A neutral Mg-on-Te antisite (site 4 of 4) in Mg2Zn5Te7 in Imm2 (28-atom cell, from the pure elements) was studied in PET-OMat-S+D3(BJ) (machine-learned potential), where its defect formation enthalpy ΔH$_f$ equals 3.10 eV.
A neutral Li interstitial in In6AlP6As in R3m (42-atom cell, from the pure elements) was studied in DFT-LDA (remark: doubtful: it includes the strain energy of another functional's geometry), where its defect formation enthalpy ΔH$_f$ equals -0.28 eV.
Within hybrid DFT (HSE06), a neutral vacant Ni site in B2 La2 N2 Ni1 Rh1 in P$\bar{4}$m2 (32-atom simulation cell, with respect to the elemental phases) (remark: doubtful: it includes the strain energy of another functional's geometry) is found to have a defect formation enthalpy ΔH$_f$ of 2.33 eV.
Within PET-MAD-S 1.6 (machine-learned potential), a neutral vacant Ga site in Ga1 Pt1 V1 in I4mm (27-atom simulation cell, with respect to the elemental phases) is found to have a defect formation enthalpy ΔH$_f$ of 1.66 eV.
A neutral S vacancy in CsAuSe2S in C2/c (30-atom cell, from the pure elements) was studied in hybrid DFT (HSE06), where its defect formation enthalpy ΔH$_f$ equals 0.17 eV.
Within SevenNet-l3i5 (machine-learned potential), a neutral vacant F site in F6 Ga1 Ru1 in R$\bar{3}$ (32-atom simulation cell, with respect to the elemental phases) is found to have a defect formation enthalpy ΔH$_f$ of 4.12 eV.
A neutral Ba vacancy in BaYCu2Ge2 in P-3m1 (24-atom cell, from the pure elements) was studied in MACE-MPA-0 (machine-learned potential), where its defect formation enthalpy ΔH$_f$ equals 2.76 eV.
A neutral Y vacancy in Ba2YAuO6 in Fm-3m (40-atom cell, from the pure elements) was studied in SevenNet-0 (machine-learned potential), where its defect formation enthalpy ΔH$_f$ equals 10.11 eV.